DFT results

Crystal & Space group & Theory & Result \\
\hline
Sr2CuSn3 & Cm & HSE06 & formation energy -0.45 eV/atom \\
W$_{3}$Pt$_{6}$CoCu$_{2}$ & Cmmm & r2SCAN & volume per atom 14.4 Å3/atom \\
rhombohedral Sc4HgAs4Se & R3m, rhombohedral & rSCAN & calculated band gap 1.70 eV \\
W$_{2}$IrPt & I4/mmm & r2SCAN & phonon-limited basal-plane resistivity at room temperature 13.74 μΩ cm; phonon-limited resistivity along the c axis at room temperature 26.41 μΩ cm; electron-phonon coupling strength λ 0.814; mean free path of electrons at room temperature 7.744 nm \\